{"formula": "tetragonal Al2AgAsTe2", "sg": "No. 119", "xc": "r2SCAN+rVV10", "magnetic moment [μ_B/atom]": 0.00}
{"formula": "orthorhombic AlTcMoB2", "sg": "No. 63", "xc": "r2SCAN", "magnetic moment [μ_B/atom]": 0.00}
{"formula": "rhombohedral La2AsTe", "sg": "No. 166", "xc": "r2SCAN+rVV10", "magnetic moment [μ_B/atom]": 0.00}
{"formula": "tetragonal HfPo", "sg": "No. 129", "xc": "r2SCAN+D4", "remark": "the magnetic order is undecided", "magnetic moment [μ_B/atom]": 0.04}
{"formula": "rocksalt LaAs", "xc": "r2SCAN+rVV10", "magnetic moment [μ_B/atom]": 0.00}
{"formula": "rhombohedral Hf4In2Na3N8F", "sg": "No. 166", "xc": "HSE06", "magnetic moment [μ_B/atom]": 0.00}
{"formula": "LiPd2H4", "sg": "Cmcm", "xc": "r2SCAN", "magnetic moment [μ_B/atom]": 0.00}
{"formula": "Y4In3SnN4", "sg": "P4/nmm", "xc": "r2SCAN", "magnetic moment [μ_B/atom]": 0.00}
{"formula": "cubic Na3CN5", "sg": "No. 221", "xc": "SCAN", "magnetic moment [μ_B/atom]": 0.00}
{"formula": "cubic Ru3Ta5", "sg": "No. 229", "xc": "r2SCAN", "magnetic moment [μ_B/atom]": 0.00}
{"formula": "rhombohedral InMgAsSe", "sg": "No. 160", "xc": "HSE06", "magnetic moment [μ_B/atom]": 0.00}
{"formula": "trigonal PbGe2Te3", "sg": "No. 156", "xc": "r2SCAN+rVV10", "magnetic moment [μ_B/atom]": 0.00}
{"formula": "tetragonal VCu3O4", "sg": "No. 121", "xc": "r2SCAN+U", "magnetic moment [μ_B/atom]": 0.00}
{"formula": "cubic CoMn3Hf2", "sg": "No. 212", "xc": "r2SCAN", "magnetic moment [μ_B/atom]": 1.36}
{"formula": "rhombohedral AlCdSbTe", "sg": "No. 160", "xc": "r2SCAN+rVV10", "magnetic moment [μ_B/atom]": 0.00}
{"formula": "monoclinic MoZnO4", "sg": "No. 13", "xc": "r2SCAN", "magnetic moment [μ_B/atom]": 0.00}